Calculated properties

With PBE, we obtain for orthorhombic ordered Ga0.75Al0.25P0.25As0.75 in #38 a unit cell dimension a of 4.022 Å, a lattice parameter b of 8.039 Å and a cell parameter along the c axis of 11.36 Å.